DFT results

1. aqueous half-reaction [Cu(C4H5NO4)(H2O)3] + e⁻ ⇌ [Cu(C4H5NO4)(H2O)]⁻ + 2 H2O, ligand, in any protonation state: iminodiacetate: ωB97M-V/SMD//B3LYP-D4 with no outer waters and a literature proton hydration energy (remark: this method missed its lab check; the method's mean absolute error on like measurements is 0.49 V) standard reduction potential vs. SHE -0.19 V
2. Si₃Ge (P-4m2) doped with indium to 2.5×10²⁰ cm⁻³ (2.08% of the germanium sites), ordered alloy, periodic array of neutral dopants, at the undoped r2SCAN lattice, no spin-orbit coupling: LAK on r²SCAN geometries (remark: the same calculation in HSE06 missed its lab check) calculated energy gap change due to doping, between the band edges of host character -0.090 eV
3. surface step W(C₆H₆)(ads) → W(ads) + C₆H₆(ads) on tetragonal-phase WSi₂(112) with Si termination: r²SCAN+rVV10//rev-vdW-DF2 (remark: this method puts whole depositions too far uphill) ΔE_rxn (species adsorbed separately) 1.95 eV
4. amorphous TiO₂ with 4.1 OH/nm², reaction Ti(NMe2)4 → Ti(NMe2)3* + NMe2* (Ti(NMe2)4 = tetrakis(dimethylamido)titanium), 1.46 nm² cell, gas at 10 Pa: transition-state theory on optB88-vdW//r²SCAN+rVV10 (remark: r2SCAN+rVV10 missed its lab check on sticking probabilities; a higher saddle may lie on the way; one patch of a glass that a learned potential made; the product can fall back, so it assumes a further step that takes 1 s; with estimated vibrations) log₁₀ of the net reaction rate per surface site (s⁻¹) at 150 °C, side reactions ignored 2.3, log₁₀ of the net reaction rate per surface site (s⁻¹) at 250 °C, side reactions ignored -1.9, log₁₀ of the net reaction rate per surface site (s⁻¹) at 350 °C, side reactions ignored -4.9, log₁₀ of the net reaction rate per surface site (s⁻¹) at 450 °C, side reactions ignored -7.0
5. Si₂Ge≡Si• defect at a HfO₂/SiO₂ dielectric on Si₀.₇₅Ge₀.₂₅(001) pseudomorphic to Si, 0.4 Å into the Si0.75Ge0.25 from interface 1, the upper (001) face of Si0.75Ge0.25 against SiO2, total charge +1, reaction: Si-H + H in a bond of the channel → bare Si + H2: HISS (remark: one path at one site in one model; the reactants have a lower arrangement; the same calculation in HSE06 missed its lab check) forward reaction barrier 0.98 eV, total-energy change from initial to final state 0.39 eV
6. SiHF adsorbed on Ni-terminated δ-Ni2Si(100) (axes b < a < c): rev-vdW-DF2 shortest interfacial Si–Ni bond, adsorbate Si to surface Ni 2.19 angstrom, shortest bond from adsorbate Si to surface Si 2.81 angstrom, shortest interfacial H–Ni bond, adsorbate H to surface Ni 1.61 angstrom, F-Si bond length of the adsorbed species 1.62 angstrom, Si-H bond length of the adsorbed species 1.69 angstrom
7. reaction Al(CH3CH(CH2)CH3)2(CH2CHCH2)* → Al(CH3CH(CH2)CH3)2* + CH2CHCH2* on Al/Rh-terminated RhAl(110): harmonic transition-state theory on optB88-vdW//rev-vdW-DF2 (remark: the same calculation in rev-vdW-DF2 missed its lab check on barriers; a bond is so stretched that an adsorbate may be little more than its pieces; the barrier may be far too high, as the path may not begin at the reactant's lowest pose; the path may not begin at the reactant's pose; no saddle was found on the path) log10 of the rate constant of the forward reaction in s⁻¹ at 200 °C 8.5, log10 of the rate constant of the forward reaction in s⁻¹ at 300 °C 9.3, log10 of the rate constant of the forward reaction in s⁻¹ at 400 °C 9.9
8. elementary step Al(CH₃CH(CH₂)CH₃)2F* → Al(CH₃CH(CH₂)CH₃)2* + F* over the Al–Co-terminated (110) surface of CoAl: harmonic transition-state theory on optB88-vdW//rev-vdW-DF2 (remark: the same calculation in rev-vdW-DF2 missed its lab check on barriers; only an estimate, as no saddle converged) log10 of the rate constant of the forward reaction in s⁻¹ at 200 °C 4.8, log10 of the rate constant of the forward reaction in s⁻¹ at 300 °C 6.3, log10 of the rate constant of the forward reaction in s⁻¹ at 400 °C 7.3, log10(k_rev/s⁻¹) at 300 °C, per site at unit coverages 10.0, log10 of the reactive sticking coefficient at 300 °C 0.0